Computed values

Formula & Space group & Theory & Remark & Energy of mixing from Cd4STe3 and Zn4STe3 in the P-43m structure [meV/atom] \\
\hline
Cd3ZnSTe3 & R3m, #160 & PBE0 & doubtful: it includes the strain energy of another functional's geometry & 6.74 \\